Computed values

## HfZr₂TiO₈ (Fmm2)
r2SCAN results
lattice constant a: 7.114 Å
lattice constant b: 7.117 Å
lattice constant c: 10.40 Å

## SrInAs (P3m1), Na(Sr) defect, 16.7% Na
PBEsol results
lattice constant a: 4.261 Å
lattice constant c: 5.452 Å
mean distance from the doped site to its 3 nearest neighbours: 3.041 Å
change in volume per atom: -1.735 %